Calculated properties

We ran DFT-r2SCAN on neutral Li at an interstitial site (Li_{i}) in hexagonal WS2 (P6_3/mmc) (simulation box of 24 atoms) and found that its calculated widest gap near the Fermi level is 0.961 eV and its calculated gap between filled and empty levels is 0.000 eV. Measurements on undoped WS2 (P63/mmc) find a band gap of 1.4 eV (indirect, bulk).